Calculated properties

Ti₄CrAlC₂ (P6̄m2), (112̄0) surface, 4.5-Å-thick slab; DFT-r2SCAN (remark: doubtful); work function Φ 3.6 eV